Calculations on a platinum substitutional on silicon in 4H-carborundum (4H polytype, charge -1, spin 3/2, on the hexagonal site of Si, about C3v symmetry, nucleus: Pt with 4 C at 2.07 to 2.09 Å, part of the defect and with the most spin) with DD-PBE0 on HSE06 geometries (remark: transition-metal guests' couplings missed their lab check; much of the isotropic part may be the PAW potential's error; the orbital term is left out, and may be large) yield an isotropic ¹⁹⁵Pt hyperfine coupling a of -439 MHz.